{"compound": "Zr(NEtMe)4 adsorbed on a free monolayer of WSe2", "system": "coverage 0.66 per nm², intact", "method": "r2SCAN+rVV10", "minimum non-bonding separation of adsorbate H from surface Se [Å]": 2.86, "maximum change in Zr–N bond length upon adsorption [Å]": 0.023, "maximum change in C–H bond length upon adsorption [Å]": -0.010}